DFT results

| formula | system | theory | remark | result |
|---|---|---|---|---|
| gaseous ZnEt2(OH2)⁻ | doublet, in loosely held pieces, anion of: aquadiethylzinc | ωB97X-D3(BJ) | the ion is at best metastable | zero-point energy E_ZP 4.076 eV |
| gaseous SnMe3 | name: trimethyltin | ωB97X-D3(BJ) | - | zero-point energy E_ZP 2.928 eV |
| gaseous GaH2Cl⁻ | doublet, anion of: chlorodihydridogallium | ωB97X-D3(BJ) | - | zero-point energy E_ZP 0.347 eV |
| gaseous ZnMe(tBu) | name: (tert-butyl)(methyl)zinc | ωB97X-D3(BJ) | - | zero-point energy E_ZP 4.255 eV |
| gaseous Ga(SiCl3)Cl2⁻ | doublet, anion of: dichloro(trichlorosilyl)gallium | ωB97X-D3(BJ) | - | zero-point energy E_ZP 0.219 eV; lowest harmonic wavenumber ν̃_min 16 1/cm; largest harmonic wavenumber 538 1/cm |
| gaseous VCl3I⁻ | triplet, anion of: trichloroiodovanadium | ωB97X-D3(BJ) | - | zero-point energy E_ZP 0.120 eV; lowest harmonic wavenumber ν̃_min 72 1/cm; largest harmonic wavenumber 424 1/cm |
| gaseous NbMe4 | name: tetramethylniobium | ωB97X-D3(BJ) | - | zero-point energy E_ZP 3.725 eV |
| gaseous P(SiH3)3 | name: tris(silyl)phosphine | ωB97X-D3(BJ) | - | zero-point energy E_ZP 2.151 eV |
| gaseous PHEt | name: ethylhydridophosphorus | ωB97X-D3(BJ) | - | zero-point energy E_ZP 2.005 eV |
| gaseous AlH(NHtBu)⁻ | singlet, anion of: (tert-butylamido)hydridoaluminium | ωB97X-D3(BJ) | - | zero-point energy E_ZP 3.895 eV |
| gaseous HfCl3I⁺ | doublet, cation of: trichloroiodohafnium | ωB97X-D3(BJ) | - | zero-point energy E_ZP 0.111 eV; lowest harmonic wavenumber ν̃_min 31 1/cm; largest harmonic wavenumber 442 1/cm |
| gaseous SnH2(NH3) | name: amminedihydridotin | ωB97X-D3(BJ) | - | zero-point energy E_ZP 1.368 eV; lowest harmonic wavenumber ν̃_min 92 1/cm; largest harmonic wavenumber 3639 1/cm |